Calculated properties

| Formula | Space group | System | Theory | Result |
|---|---|---|---|---|
| AlSiCN | P3m1 | at T = 300 K | r²SCAN | median free path ℓ of the phonons that carry heat 460 nm; median vg of heat-carrying phonons 6.6 km s⁻¹; median relaxation time of heat-carrying phonons 61 ps |
| orthorhombic K3SbS4 | - | mobile holes (h⁺) | r²SCAN + spin-orbit coupling | peak τ-scaled power factor σS²/τ at 300 K 12 ×10¹⁰ W/(m K² s); peak τ-scaled power factor σS²/τ at 600 K 19 ×10¹⁰ W/(m K² s); peak τ-scaled power factor σS²/τ at 900 K 21 ×10¹⁰ W/(m K² s) |
| Sc2WO6 | P321 | - | HSE06 | clamped-ion dielectric permittivity ε(∞) 4.49; refr. index 2.12; birefringence 0.080; sub-bandgap reflectance 0.129; optical polarizability 13.5 Å³ per formula unit |
| spinel LiFeCr4O8 | - | at T = 600 K | r²SCAN+U | frequency at which the normalised accumulated lattice thermal conductivity reaches 50% 86 cm^-1; frequency at which the normalised accumulated lattice thermal conductivity reaches 90% 206 cm^-1 |